Crystal, Space group, Case, Theory, Remark, Result
monoclinic ZrO2, -, "yttrium-tantalum pair (Y_Zr–Ta_Zr), charge 0, atom: Ta with 7 O at 1.91 to 2.22 Å, part of the defect", HSE06 ΔSCF on r2SCAN geometries, "such values missed their lab check, which had only other elements; the frozen core may make Ta's shifts 10 to 20% too large", Ta 4f XPS chemical shift vs. Ta on the Zr site (q = +1) -0.26 eV
2H-WSe2, P63/mmc, "O on Se's site next to Ta on W's site, 2H polytype, at the measured lattice, charge -1, atom: Ta with 1 O at 2.08 Å and 5 Se at 2.56 to 2.57 Å, part of the defect", PBEsol ΔSCF on r2SCAN geometries, "such values missed their lab check, which had only other elements; the frozen core may make Ta's shifts 10 to 20% too large", Ta 4f XPS chemical shift vs. Ta on the W site (q = -1) 0.26 eV
α-GaN, -, "tantalum interstitial defect, charge +3, atom: Ta with 5 N at 1.97 to 2.72 Å and 1 Ga at 2.42 Å, part of the defect", r2SCAN ΔSCF, "such values missed their lab check, which had only other elements; metastable, as the same atoms form a lower defect; the frozen core may make Ta's shifts 10 to 20% too large", "Ta 4f XPS chemical shift vs. Ta on the Ga site (q = +2) -0.40 eV; initial-state term of ΔEB(Ta 4f) (reference: Ta on the Ga site, defect charge +2) -0.06 eV; core-hole screening contribution to the Ta 4f binding-energy shift with respect to substitutional Ta_Ga with charge +2 -0.34 eV"
ZrHfO4, "Pc, monoclinic", "tantalum-lanthanum pair (Ta_Hf–La_Hf), polar orthorhombic phase, Hf and Zr in alternate (001) planes, charge -2, atom: Ta with 7 O at 1.99 to 2.46 Å, part of the defect", HSE06 ΔSCF on r2SCAN geometries, "such values missed their lab check, which had only other elements; the ground state's spin is unsure; the frozen core may make Ta's shifts 10 to 20% too large", Ta 4f XPS chemical shift vs. Ta on the Hf site (q = +1) -2.71 eV
2H-WS2, -, "vacancy-tantalum pair (v_S–Ta_W), 2H polytype, at the measured lattice, charge -1, atom: Ta with 5 S at 2.41 to 2.44 Å and 2 W at 3.04 Å, part of the defect", r2SCAN ΔSCF, "such values missed their lab check, which had only other elements; the frozen core may make Ta's shifts 10 to 20% too large", "Ta 4f XPS chemical shift vs. Ta on the W site (q = -1) 0.06 eV; initial-state term of ΔEB(Ta 4f) (reference: Ta on the W site, defect charge -1) 0.12 eV; core-hole screening contribution to the Ta 4f binding-energy shift with respect to substitutional Ta_W with charge -1 -0.06 eV"